Simulation summary

Crystal	Theory	Remark	0 K dissociation energy [eV]
the gas-phase dissociation BMeCl⁻ → BCl⁻ + CH3	ωB97M-V//ωB97X-D3(BJ)	not checked against measurements	3.52
gas-phase fragmentation of TeO2(OH)2⁺ to O⁺ and neutral TeO(OH)2	ωB97M-V//ωB97X-D3(BJ)	not checked against measurements	4.84
NH2⁻ + WCl5 fragmentation channel of gas-phase WCl5(NH2)⁻	ωB97M-V//ωB97X-D3(BJ)	not checked against measurements; far from the other functionals	5.46
the gas-phase dissociation Si(NMe2)2(OiPr)⁺ → Si(NMe2)2 + OiPr⁺ (rearranged)	ωB97M-V//ωB97X-D3(BJ)	not checked against measurements	3.36
gas-phase dissociation MoCp⁻ → Mo⁻ + Cp	ωB97M-V//ωB97X-D3(BJ)	not checked against measurements	2.70
gas-phase dissociation HfBr(NMe2)2⁺ → HfBr(NMe2) + NMe2⁺	ωB97M-V//ωB97X-D3(BJ)	not checked against measurements; the spin-orbit correction may lower a closed shell slightly too much; a ground state's spin is unsure; the ion is taken intact, though it has a lower isomer	6.69
OH⁻ + SbO2 fragmentation channel of gas-phase SbO2(OH)⁻	ωB97M-V//ωB97X-D3(BJ)	not checked against measurements	4.04
gas-phase dissociation GaMe(NH2)2⁻ → Ga(NH2)2⁻ + CH3	ωB97M-V//ωB97X-D3(BJ)	not checked against measurements; the ion is at best metastable	1.52